acid-assisted hydrolytic rupture of the Si–Br bond in Si(SiH$_3$)$_3$–Br (a cluster mimicking halogen-etched silicon) by the H$_3$O⁺ ion in aqueous media, 3 further explicit waters, etchant at 1 mol/L, associative path / ωB97M-V/SMD//B3LYP-D4 (remark: this method missed its lab check; rough, as its top isn't a saddle; probably too high, as the hydronium must stay beside the bond) / lg(k/s⁻¹) per bond from Eyring theory at 25 °C and c(etchant) = 1 mol/L: -1.8 / log k$_2$ (Eyring, per bond, k$_2$ in M⁻¹ s⁻¹, 25 °C, infinite dilution): -1.8
rupture of the Mo–N bond of MoO$_2$(OH)-NHMoO$_2$OH (a molecular model of the oxidised surface of molybdenum nitride) by the HF$_2$⁻ anion in water, 3 further explicit waters, etchant at 1 mol/L, a path on which the metal first binds the new group / PBE0-D3(BJ)/SMD//B3LYP-D4 (remark: this method missed its lab check; the change with temperature is unreliable; another path, with a much lower barrier, may be taken instead; the metal has fewer neighbors than in many solids, so may react far more easily than its film; the metal may hold too few waters; ωB97M-V's barriers on metals are below measured ones; forms with a further bridge, which can be much lower, were left out) / lg(k/s⁻¹) per bond from Eyring theory at 80 °C and c(etchant) = 1 mol/L: 9.0
the aqueous cleavage of the Si-O bond of Si(OSiH3)F2-OSiH3 (a cluster model of SiO2) by H3PO4 with H3O⁺, 3 further explicit waters, etchant at 1 mol/L, its parts already together, associative path / r²SCAN-D4/SMD//B3LYP-D4 (remark: this method missed its lab check; the change with temperature is unreliable) / log10 of the reaction rate per bond in 1/s from the Eyring equation at 80 °C with the preassociated etchant complex at 1 M: 0.6 / log10 of the reaction rate per bond in 1/s from the Eyring equation at 160 °C with the preassociated etchant complex at 1 M: 0.9
the aqueous cleavage of the Si-O bond of Si(CH3)2(OH)-OSi(OH)3 (a cluster model of a low-k organosilicate) by HO2⁻ (keeping its O-O bond), 3 further explicit waters, etchant at 1 mol/L, associative path / r²SCAN-D4/SMD//B3LYP-D4 (remark: this method missed its lab check; the change with temperature is unreliable) / lg(k/s⁻¹) per bond from Eyring theory at 80 °C and c(etchant) = 1 mol/L: 2.6
Si-O bond breaking by F⁻(aq) in SiO$_2$ modeled as a Si(OH)$_2$F-OSi(OH)$_3$ cluster, 1 further explicit water, etchant at 1 mol/L, associative path / LC-ωPBE-D3(BJ)/SMD//B3LYP-D4 (remark: this method missed its lab check; the change with temperature is unreliable; with so few waters the barrier may be far off) / lg(k/s⁻¹) per bond from Eyring theory at 80 °C and c(etchant) = 1 mol/L: 2.6
wet-etch step in which H$_3$PO$_4$ in water breaks the Zr-O bond of the ZrO$_2$ cluster model Zr(OH)F$_2$-OZr(OH)$_3$, 3 further explicit waters, etchant at 1 mol/L, a path on which the metal first binds the new group / LC-ωPBE-D3(BJ)/SMD//B3LYP-D4 (remark: this method missed its lab check; the change with temperature is unreliable; the metal has fewer neighbors than in many solids, so may react far more easily than its film; the metal may hold too few waters; ωB97M-V's barriers on metals are below measured ones; forms with a further bridge, which can be much lower, were left out) / lg(k/s⁻¹) per bond from Eyring theory at 80 °C and c(etchant) = 1 mol/L: 5.4 / lg(k/s⁻¹) per bond from Eyring theory at 160 °C and c(etchant) = 1 mol/L: 6.7
aqueous oxidation of the Si-Si bond of SiF3-SiH2CH3 (a cluster model of carbon-doped silicon) by HO2⁻, 3 further explicit waters, etchant at 1 mol/L, multistep oxidation / LC-ωPBE-D3(BJ)/SMD//B3LYP-D4 (remark: this method missed its lab check; the change with temperature is unreliable; another path, with a much lower barrier, may be taken instead) / lg(k/s⁻¹) per bond from Eyring theory at 80 °C and c(etchant) = 1 mol/L: 5.4
H$_3$O⁺-assisted cleavage of the Si–N bond of SiF$_3$-N(SiH$_3$)$_2$ (a Si3N4 model cluster) by H$_3$PO$_4$ in water, 3 further explicit waters, etchant at 1 mol/L, its parts already together, associative path / ωB97M-V/C-PCM//B3LYP-D4 (remark: this method missed its lab check; the change with temperature is unreliable; ωB97M-V's Si-N barriers are far below those from measured etch rates) / log10 of the reaction rate per bond in 1/s from the Eyring equation at 80 °C with the preassociated etchant complex at 1 M: 3.1 / log10 of the reaction rate per bond in 1/s from the Eyring equation at 160 °C with the preassociated etchant complex at 1 M: 2.9
cleavage of the Si-N bond in Si(OH)F$_2$-NHSiH$_3$ (Si3N4 cluster model) by aqueous HF in the presence of H$_3$PO$_4$, 3 further explicit waters, etchant at 1 mol/L, its parts already together, associative path / r²SCAN-D4/SMD//B3LYP-D4 (remark: this method missed its lab check; the change with temperature is unreliable; ωB97M-V's Si-N barriers are far below those from measured etch rates) / log10 of the reaction rate per bond in 1/s from the Eyring equation at 80 °C with the preassociated etchant complex at 1 M: 7.0 / log10 of the reaction rate per bond in 1/s from the Eyring equation at 160 °C with the preassociated etchant complex at 1 M: 6.2
the aqueous oxidation of the Si-H bond of Si-H at a corner of a ten-atom cage cut from silicon and capped with H, as on a (111) face (a cluster model of silicon) by H2SO5, 3 further explicit waters, etchant at 1 mol/L, its parts already together, one-step oxidation / PBE0-D3(BJ)/SMD//B3LYP-D4 (remark: this method missed its lab check; the change with temperature is unreliable; B3LYP-D4 and ωB97M-V disagree, so the saddle may be misplaced) / log10 of the reaction rate per bond in 1/s from the Eyring equation at 80 °C with the preassociated etchant complex at 1 M: -3.5 / log10 of the reaction rate per bond in 1/s from the Eyring equation at 130 °C with the preassociated etchant complex at 1 M: -2.5
aqueous cleavage of the B-O bond of BF$_2$-OSi(OH)$_3$ (a cluster model of borosilicate glass) by HF with H$_3$PO$_4$, 3 further explicit waters, etchant at 1 mol/L, its parts already together, associative path / ωB97M-V/C-PCM//B3LYP-D4 (remark: this method missed its lab check; the change with temperature is unreliable; rough, as its top isn't a saddle) / log10 of the reaction rate per bond in 1/s from the Eyring equation at 80 °C with the preassociated etchant complex at 1 M: 0.8 / log10 of the reaction rate per bond in 1/s from the Eyring equation at 160 °C with the preassociated etchant complex at 1 M: 3.5
Si–N bond-breaking reaction between HF$_2$⁻ and Si(NH$_2$)$_2$-NH in the Si3N4 model ring Si(NH$_2$)$_2$NH(SiH$_2$NH)$_3$ under aqueous conditions, 3 further explicit waters, etchant at 1 mol/L, associative path / PBE0-D3(BJ)/SMD//B3LYP-D4 (remark: this method missed its lab check; the change with temperature is unreliable; probably overstates the barrier, as another protonated group would leave first; ωB97M-V's Si-N barriers are far below those from measured etch rates) / lg(k/s⁻¹) per bond from Eyring theory at 80 °C and c(etchant) = 1 mol/L: 4.6